Relaxed structures from a DFT study of Al on Si's site next to interstitial Li in Si (Fd-3m)

They can include metastable forms, forms that only their symmetry keeps from distorting, and reference structures, such as a clean host or a free molecule. Many lattices were held, and may come from another functional. Learned potentials proposed many of the starting structures, and made any amorphous part.

A supercell with the defect (1 Al, 1 Li and 63 Si atoms), relaxed in r2SCAN:
65
Lattice="10.8884 0 0 0 0 10.8885 0 -10.8885 0" pbc="T T T"
Li 0.728 -2.078 0.636
Si 0.68 -10.189 0.681
Si 6.129 -10.204 0.674
Si 3.398 -7.476 0.679
Si 8.846 -7.486 0.675
Si 0.659 -4.781 0.702
Si 6.116 -4.76 0.681
Si 3.426 -2.014 0.713
Si 8.833 -2.041 0.685
Si 4.77 -8.836 2.03
Si 10.203 -8.839 2.046
Si 2.031 -6.122 2.046
Si 7.478 -6.13 2.032
Si 7.48 -0.674 2.046
Si 10.154 -3.459 2.096
Si 4.769 -3.391 2.052
Si 2.092 -0.623 2.093
Si 3.432 -10.171 3.441
Si 8.843 -10.206 3.404
Si 0.686 -7.487 3.403
Si 6.122 -7.486 3.404
Si 3.402 -4.765 3.4
Si 8.809 -4.796 3.441
Si 0.676 -2.041 3.416
Si 6.129 -2.049 3.41
Si 2.037 -8.841 4.763
Si 7.484 -8.846 4.765
Si 4.764 -6.123 4.761
Si 10.217 -6.131 4.772
Si 2.046 -3.407 4.764
Si 7.483 -3.4 4.767
Si 4.768 -0.69 4.774
Si 10.203 -0.673 4.767
Si 0.686 -10.203 6.118
Si 6.122 -10.211 6.128
Si 3.404 -7.504 6.11
Si 8.844 -7.487 6.127
Si 0.68 -4.761 6.133
Si 6.137 -4.764 6.112
Si 3.395 -2.046 6.136
Si 8.84 -2.047 6.121
Si 4.764 -8.851 7.487
Si 10.218 -8.838 7.479
Si 2.055 -6.152 7.455
Si 7.488 -6.124 7.486
Si 4.789 -3.412 7.461
Si 10.198 -3.39 7.48
Si 2.029 -0.67 7.482
Si 7.476 -0.689 7.483
Si 3.401 -10.215 8.848
Si 8.811 -10.173 8.82
Si 0.681 -7.477 8.849
Si 6.141 -7.505 8.848
Si 3.494 -4.861 8.757
Si 8.85 -4.766 8.847
Si 0.65 -2.015 8.823
Si 6.115 -2.046 8.854
Al 2.137 -3.48 10.114
Si 2.049 -8.84 10.199
Si 7.487 -8.843 10.214
Si 4.795 -6.152 10.196
Si 10.204 -6.123 10.218
Si 7.486 -3.407 10.204
Si 4.766 -0.672 10.22
Si 10.159 -0.627 10.158

A supercell with the defect (1 Al, 1 Li and 63 Si atoms), relaxed in HSE06:
65
Lattice="10.8884 0 0 0 0 10.8885 0 -10.8885 0" pbc="T T T"
Li 0.741 -2.077 0.631
Si 0.68 -10.19 0.682
Si 6.129 -10.204 0.675
Si 3.398 -7.477 0.679
Si 8.845 -7.487 0.675
Si 0.657 -4.781 0.703
Si 6.116 -4.76 0.681
Si 3.427 -2.012 0.715
Si 8.835 -2.042 0.685
Si 4.77 -8.836 2.03
Si 10.202 -8.839 2.046
Si 2.03 -6.122 2.046
Si 7.478 -6.129 2.032
Si 7.482 -0.675 2.046
Si 10.156 -3.457 2.093
Si 4.768 -3.391 2.052
Si 2.093 -0.623 2.094
Si 3.432 -10.171 3.442
Si 8.842 -10.206 3.405
Si 0.685 -7.488 3.404
Si 6.122 -7.486 3.404
Si 3.401 -4.766 3.4
Si 8.809 -4.795 3.441
Si 0.676 -2.041 3.414
Si 6.129 -2.049 3.41
Si 2.036 -8.84 4.763
Si 7.483 -8.846 4.765
Si 4.763 -6.123 4.761
Si 10.217 -6.13 4.772
Si 2.046 -3.406 4.764
Si 7.484 -3.399 4.767
Si 4.768 -0.69 4.775
Si 10.202 -0.674 4.766
Si 0.685 -10.203 6.118
Si 6.121 -10.212 6.129
Si 3.403 -7.504 6.11
Si 8.844 -7.487 6.127
Si 0.68 -4.76 6.133
Si 6.137 -4.765 6.112
Si 3.394 -2.046 6.136
Si 8.839 -2.047 6.121
Si 4.763 -8.85 7.487
Si 10.218 -8.838 7.479
Si 2.054 -6.152 7.455
Si 7.488 -6.124 7.486
Si 4.789 -3.411 7.46
Si 10.197 -3.39 7.48
Si 2.028 -0.67 7.482
Si 7.476 -0.689 7.483
Si 3.4 -10.215 8.848
Si 8.81 -10.174 8.82
Si 0.68 -7.477 8.85
Si 6.141 -7.506 8.849
Si 3.495 -4.862 8.756
Si 8.849 -4.766 8.847
Si 0.649 -2.014 8.823
Si 6.114 -2.047 8.855
Al 2.138 -3.48 10.114
Si 2.049 -8.841 10.199
Si 7.487 -8.843 10.215
Si 4.795 -6.153 10.196
Si 10.203 -6.123 10.218
Si 7.486 -3.406 10.203
Si 4.766 -0.671 10.219
Si 10.16 -0.627 10.159

A supercell with the defect (1 Al, 1 Li and 63 Si atoms), relaxed in PBEsol:
65
Lattice="10.8884 0 0 0 0 10.8885 0 -10.8885 0" pbc="T T T"
Li 0.726 -2.075 0.637
Si 0.679 -10.191 0.681
Si 6.129 -10.204 0.673
Si 3.397 -7.475 0.679
Si 8.847 -7.485 0.674
Si 0.659 -4.773 0.701
Si 6.116 -4.758 0.681
Si 3.419 -2.014 0.713
Si 8.837 -2.041 0.686
Si 4.77 -8.836 2.028
Si 10.202 -8.838 2.046
Si 2.029 -6.119 2.044
Si 7.476 -6.13 2.031
Si 7.481 -0.674 2.045
Si 10.15 -3.462 2.099
Si 4.766 -3.389 2.051
Si 2.092 -0.62 2.096
Si 3.437 -10.169 3.444
Si 8.843 -10.206 3.404
Si 0.687 -7.486 3.401
Si 6.122 -7.486 3.405
Si 3.402 -4.765 3.399
Si 8.806 -4.802 3.446
Si 0.676 -2.041 3.412
Si 6.129 -2.05 3.41
Si 2.035 -8.84 4.761
Si 7.484 -8.847 4.766
Si 4.764 -6.122 4.761
Si 10.22 -6.132 4.774
Si 2.046 -3.406 4.763
Si 7.483 -3.399 4.767
Si 4.768 -0.693 4.777
Si 10.203 -0.673 4.766
Si 0.687 -10.203 6.117
Si 6.122 -10.212 6.129
Si 3.404 -7.506 6.107
Si 8.844 -7.487 6.128
Si 0.681 -4.758 6.134
Si 6.137 -4.764 6.112
Si 3.392 -2.046 6.138
Si 8.84 -2.047 6.121
Si 4.763 -8.851 7.488
Si 10.221 -8.836 7.478
Si 2.054 -6.154 7.452
Si 7.487 -6.123 7.486
Si 4.79 -3.409 7.461
Si 10.198 -3.389 7.481
Si 2.026 -0.67 7.484
Si 7.474 -0.691 7.484
Si 3.401 -10.216 8.848
Si 8.809 -10.17 8.816
Si 6.144 -7.508 8.848
Si 3.502 -4.871 8.75
Si 8.851 -4.766 8.846
Si 0.649 -2.015 8.828
Si 0.682 -7.475 8.851
Si 6.114 -2.047 8.858
Al 2.143 -3.484 10.107
Si 2.049 -8.841 10.2
Si 7.489 -8.843 10.216
Si 4.8 -6.156 10.198
Si 10.205 -6.12 10.219
Si 7.488 -3.406 10.204
Si 4.763 -0.674 10.222
Si 10.156 -0.624 10.158

A supercell with the defect (1 Al, 1 Li and 63 Si atoms), relaxed in RPBE:
65
Lattice="10.8884 0 0 0 0 10.8885 0 -10.8885 0" pbc="T T T"
Li 0.726 -2.077 0.637
Si 0.68 -10.191 0.681
Si 6.129 -10.205 0.674
Si 3.398 -7.476 0.679
Si 8.847 -7.485 0.675
Si 0.659 -4.776 0.701
Si 6.116 -4.758 0.681
Si 3.421 -2.014 0.713
Si 8.836 -2.041 0.685
Si 4.77 -8.836 2.028
Si 10.202 -8.839 2.046
Si 2.03 -6.12 2.044
Si 7.477 -6.13 2.032
Si 7.481 -0.675 2.046
Si 10.151 -3.461 2.098
Si 4.766 -3.39 2.051
Si 2.092 -0.621 2.096
Si 3.436 -10.169 3.443
Si 8.843 -10.206 3.404
Si 0.687 -7.486 3.401
Si 6.122 -7.486 3.404
Si 3.402 -4.765 3.399
Si 8.807 -4.8 3.445
Si 0.676 -2.041 3.413
Si 6.129 -2.049 3.409
Si 2.035 -8.84 4.762
Si 7.484 -8.847 4.766
Si 4.764 -6.123 4.761
Si 10.219 -6.132 4.773
Si 2.046 -3.406 4.763
Si 7.483 -3.399 4.768
Si 4.768 -0.692 4.776
Si 10.203 -0.674 4.766
Si 0.687 -10.204 6.117
Si 6.122 -10.211 6.129
Si 3.405 -7.505 6.109
Si 8.845 -7.487 6.127
Si 0.681 -4.759 6.134
Si 6.137 -4.765 6.112
Si 3.393 -2.046 6.137
Si 8.84 -2.046 6.121
Si 4.763 -8.851 7.488
Si 10.221 -8.837 7.478
Si 2.053 -6.153 7.454
Si 7.488 -6.123 7.486
Si 4.789 -3.409 7.461
Si 10.198 -3.39 7.481
Si 2.028 -0.671 7.484
Si 7.475 -0.69 7.484
Si 3.401 -10.216 8.848
Si 8.809 -10.17 8.816
Si 6.143 -7.506 8.848
Si 3.499 -4.866 8.753
Si 8.851 -4.765 8.846
Si 0.65 -2.016 8.827
Si 0.682 -7.476 8.851
Si 6.114 -2.046 8.856
Al 2.14 -3.483 10.11
Si 2.049 -8.841 10.2
Si 7.488 -8.843 10.216
Si 4.798 -6.154 10.198
Si 10.204 -6.121 10.218
Si 7.487 -3.406 10.204
Si 4.764 -0.674 10.221
Si 10.156 -0.624 10.157
